Simulation summary

AlIn3Ge4O14 [R-3m] / GGA-PBEsol (remark: doubtful: the cell and its end members may not have kept one structure) / mixing energy relative to In$_2$Ge$_2$O$_7$ and Al$_2$Ge$_2$O$_7$ in the Fd-3m structure -5.090 meV atom⁻¹
La2Y2SnGeO [Cmcm] / GGA-PBEsol / volume per atom 24.8 Å^3/atom
L21 AlCo$_2$Ti, Hg incorporated on the Al sublattice, 1-in-8 replacement / r2SCAN+rVV10 / energy of substitution 2.70 eV
intermetallic La$_3$Cu$_4$Al$_4$ [No. 121], Au incorporated on the Cu sublattice, 1-in-12 replacement / SOGGA (remark: doubtful: it includes the strain energy of another functional's geometry) / energy of substitution -1.04 eV